DFT results

Calculations on tetragonal InTl9Te6 (space group No. 87) with r2SCAN+rVV10 yield a modulus of rigidity (G) of 14.7 GPa and a Young's modulus (Y) of 38 GPa.
Calculations on trigonal Ni2Li7N3 (space group No. 164) with DFT (r2SCAN) yield a net magnetic moment μ of 0.0 μB per atom.